Simulation summary

With HSE06, we obtain for orthorhombic SnGe8Si3 [Pmm2, No. 25] a computed Eg (direct) of 0.680 eV and a hole effective mass mh* harmonically averaged over directions of 0.117 m_e.
Calculations on monoclinic PbScO2F [P2_1/m, No. 11] with HSE06 yield a compression modulus of 37 GPa.
Calculations on tetragonal NiAgBi4 [P4/mmm, No. 123] with PBEsol yield a lowest Γ-point phonon frequency excluding acoustic modes (imaginary reported as negative) of 42.62 cm⁻¹.
Calculations on trigonal PdAuSb2 [P-3m1, No. 164] with PBEsol yield a volume per atom of 21.7 A^3/atom.